First-principles data

Formula  Space group  Case  Functional  Remark  Specific surface energy [J/m^2]
GeSi7O16  P3121, No. 152  (10-11) surface  r2SCAN meta-GGA  may be polar  2.1
ErBO3  R-3c, No. 167  (10-14) surface  r2SCAN meta-GGA  -  1.0